Computed values

| formula | space group | theory | remark | mixing energy relative to Hf₃NbAl₂ and Hf₃TaAl₂ in the P-3m1 structure [meV per atom] |
|---|---|---|---|---|
| Hf6TaNbAl4 | C2/m | r2SCAN+SOC | doubtful: it includes the strain energy of another functional's geometry | -0.103 |